{"formula": "monoclinic SnTa2TiS8", "sg": "P2/m", "xc": "r2SCAN+D3(BJ)", "average volume per atom [A^3/atom]": 21}
{"formula": "rhombohedral HgCd3S2Te2", "sg": "R3m", "xc": "HSE", "electron effective mass [m₀]": 0.09}
{"formula": "trigonal TaW2S4Te2", "sg": "P3m1", "xc": "HSE06+D3(BJ)", "theoretical E_gap [eV]": 0.0}
{"formula": "Ta3NbC4", "sg": "Fmm2", "xc": "GGA-PBEsol", "E_form [eV per atom]": -0.2}
{"formula": "Mg2Sn3O8", "sg": "C2/m", "xc": "r²SCAN", "bulk modulus K [GPa]": 128}
{"formula": "GeSi9C2", "sg": "P3m1", "xc": "rMS-RPBEl", "theoretical E_gap [eV]": 0.0}
{"formula": "hexagonal Fe6BSi2", "sg": "P-62m", "xc": "HSE", "DOS within ~0.2 eV of EF [states/eV per atom]": 0.291, "spin polarization near the Fermi level [%]": -37.95, "maximum site-projected spin moment [μB]": 2.735}
{"formula": "orthorhombic tridymite (silica)", "sg": "C2221", "case": "shear strain of +5.4% between the [001] and [100] directions", "xc": "GGA-PBEsol", "remark": "doubtful", "hole eff. mass (directional harmonic avg.) [m₀]": 2.345}